According to r²SCAN, CaGe₃₈TcTe₈Se₃₂ (P1) has a theoretical band gap of 0.81 eV. At the r²SCAN level, ScTaMn₂Ni₈ intermetallic (P4̄m2) shows a theoretical band gap of 0.00 eV.